Simulation summary

Q: What does r2SCAN give for Ni2AlSi2Ge (P21)?
A: The mean separation ⟨d⟩ between germanium and its 4 closest neighbors is 2.458 angstrom and the mean separation ⟨d⟩ between silicon and its 4 closest neighbors is 2.393 angstrom.

Task: estimate the PBEsol result for monoclinic Li2PbGeS2Se2 (#3).
Answer: mean separation ⟨d⟩ between germanium and its 4 closest neighbors 2.297 angstrom

Task: estimate the r2SCAN result for orthorhombic Cu4Zn2SnGeSe8 (#38).
Answer: mean separation ⟨d⟩ between germanium and its 4 closest neighbors 2.434 angstrom

Task: estimate the HSE06 result for cubic GeC2N4 (#224) (remark: doubtful: two programs disagree under PBEsol).
Answer: mean separation ⟨d⟩ between germanium and its 4 closest neighbors 1.765 angstrom

Q: What does HSE06 give for monoclinic CaGe4O9 (#5)?
A: The mean separation ⟨d⟩ between germanium and its 4 closest neighbors is 1.783 angstrom.

Task: estimate the r2SCAN result for Be3Zn3Si5GeAs12 (P1).
Answer: mean separation ⟨d⟩ between germanium and its 4 closest neighbors 2.435 angstrom

Q: What does r2SCAN give for Si11Ge (C2)?
A: The mean separation ⟨d⟩ between germanium and its 4 closest neighbors is 2.413 angstrom and the mean separation ⟨d⟩ between silicon and its 4 closest neighbors is 2.381 angstrom.

Q: What does r2SCAN give for triclinic Zn6SiGe2O12 (#1)?
A: The mean separation ⟨d⟩ between germanium and its 4 closest neighbors is 1.753 angstrom.